DFT results

The etch step (*Si)3Si• + HCl(g) → (*Si)3SiCl + H(g) (the dangling bond taking Cl from HCl) on F-terminated Si(111) with one F per top-layer Si atom (in-plane supercell area: 1.15 nm2) was studied in HSE06-D3(BJ)//r2SCAN+rVV10 (remark: not checked against measurements), where its E_ads before reaction (negative = bound) equals -0.27 eV, its reaction energy from the separated reactants to the separated products equals 0.35 eV, its energy of the adsorbed products relative to the separated reactants, before desorption equals 0.34 eV and its ΔE_des of the gaseous product equals 0.01 eV. Within ωB97M-V//r2SCAN+rVV10 with a CCSD(T) cluster correction, the etch step (*O)3SiF + HCl(g) → (*O)2SiClF + *OH (HCl breaking the Si-O back bond) on OH-covered amorphous SiO2 (4.1 nm⁻²) (initial bond lengths at one Si site: Si–F 1.59 Å, Si–O 1.60, 1.63, 1.63 Å, cell area 1.45 nm²) (remark: not checked against measurements; one patch of a glass that a learned potential made; one site of one small amorphous model; the reference surface relaxed to a lower form; the surface is metastable, as it has a lower form) is found to have an E_ads before reaction (negative = bound) of -0.36 eV and a reaction energy with the separated reactants as the zero of energy of -0.44 eV. The reaction Si3H8(g) → Si2H5* + SiH3* (dissociative adsorption; Si2H5 goes to the Si atom and SiH3 to the Ge atom) at neighbouring atoms of two dimers in one row (bare Si and bare Ge) on otherwise H-covered Si(001) with a (2×1) reconstruction (2.36 nm² simulation cell) was studied in rev-vdW-DF2//r2SCAN+rVV10 (remark: not checked against measurements), where its E_ads before reaction (negative = bound) equals -0.83 eV and its reaction energy with the separated reactants as the zero of energy, to the product equals -2.48 eV. Within rev-vdW-DF2//r2SCAN+rVV10, the etch step (*N)SiF3 + H(g) → *N• + SiHF3(g) (H• breaking the last Si-N back bond, from the Si side; once the site has reacted with 2 HF) on amorphous Si3N4 with 4.3 F and 4.3 NH per nm² (at a site with one Si that starts bonded to F at 1.57, F at 1.58, F at 1.58 and N at 1.67 Å, whose 1.67 Å bond breaks, 1.16 nm² cell) (remark: not checked against measurements; one patch of a glass that a learned potential made; one site of one small amorphous model; the surface is metastable, as it has a lower form) is found to have an adsorption energy E_ads before reaction (negative = exothermic) of -0.05 eV. The etch step *Hf + *OH + HI(g) → *Hf-I + H2O(g) (HI turning OH into H2O) on hydroxylated monoclinic HfO2(-111), with 2.3 terminal OH and 2.3 bridging OH per nm² (1.31 nm² cell) was studied in RPBE//r2SCAN+rVV10 (remark: not checked against measurements), where its E_ads before reaction (negative = bound) equals 0.07 eV, its reaction energy from the separated reactants to the separated products equals -0.36 eV, its reaction energy from the separated reactants to the separated products, at the best site found equals -0.35 eV, its energy of the adsorbed products relative to the separated reactants, before desorption equals -0.84 eV and its ΔE_des of the gaseous product equals 0.48 eV. Within r2SCAN+rVV10, the reaction AsH2C(CH3)3(g) → AsHC(CH3)3* + H* (dissociative adsorption; AsHC(CH3)3 goes to the Ga atom and H to the As atom) at a threefold atom at the trench's edge and the dimer atom that it bears (bare Ga and bare As) on GaAs(001)-β2(2×4), clean (2.55 nm² simulation cell) (remark: not checked against measurements) is found to have an E_ads before reaction (negative = bound) of -1.16 eV and a reaction energy with the separated reactants as the zero of energy, to the product of -0.90 eV. The ligand transfer F* + GaCl3 → Cl* + GaFCl2, which hands Cl to a top Ga atom (originally bonded to 3 F and 2 O) on fluorinated β-Ga2O3 (010) surface with an F coverage of 11.6 nm⁻² (in-plane supercell area: 1.37 nm2) was studied in RPBE//r2SCAN+rVV10 (remark: not checked against measurements; the surface is metastable, as it has a lower form), where its E_ads before reaction (negative = bound) equals -0.47 eV and its energy of the adsorbed products relative to the separated reactants, before desorption equals -0.12 eV. Within ωB97M-V//r2SCAN+rVV10 with a CCSD(T) cluster correction, the reaction Si2H6(g) + H* → SiH3* + SiH4(g) (exchange with a surface group; the molecule's Si atom gives one of its own H atoms to the leaving group, and takes the surface's) at a surface Ge atom on hydrogen-covered germanium (110) surface (1.36 nm² simulation cell) (remark: not checked against measurements) is found to have an E_ads before reaction (negative = bound) of -0.30 eV, a reaction energy from separated reactants to separated products of -0.43 eV, an E(adsorbed products) − E(separated reactants), before desorption of -0.62 eV and an energy of desorption of the gaseous product of 0.20 eV. The reaction SiCl4(g) → SiCl3* + Cl* (dissociative adsorption; SiCl3 goes to the C atom and Cl to the Si atom) at an atom of a step's edge and the lower terrace's nearest (bare C and bare Si) on stepped (0001) surface of 4H-SiC (bilayer step height), all other surface sites capped by H (2.62 nm² simulation cell) was studied in rev-vdW-DF2//r2SCAN+rVV10 (remark: not checked against measurements), where its E_ads before reaction (negative = bound) equals -0.35 eV and its reaction energy with the separated reactants as the zero of energy, to the product equals -2.31 eV. Within RPBE//r2SCAN+rVV10, the reaction SiMe3(NMe2) → SiMe3* + NMe2* (dissociative adsorption) on clean Ru(0001) (1.01 nm² simulation cell) (remark: not checked against measurements) is found to have an E_ads before reaction (negative = bound) of 0.72 eV and a reaction energy with the separated reactants as the zero of energy, to the product of 0.26 eV.